Computed values

- TaNb3As2Bi2 (space group Pmm2): PET-OMat-S (machine-learned potential) incompressibility 134 GPa
- B3 aluminium antimonide: LDA incompressibility 57 GPa; vs expt.: bulk modulus = 58 GPa (zincblende)
- Nb2CSi (space group R-3m): PET-OMat-S (machine-learned potential) incompressibility 179 GPa
- Co2PdSi6 (space group P-3m1): MACE-MPA-0 (machine-learned potential) incompressibility 175 GPa